DFT results

Formula; Symmetry; System; Method; Theoretical smallest direct gap [eV]
hexagonal BiNaO2; P6_3/mmc; lattice fixed to that of AgBiO2; HSEsol; 2.673
orthorhombic GeO4Sn; Cmmm; -; HSE06; 2.834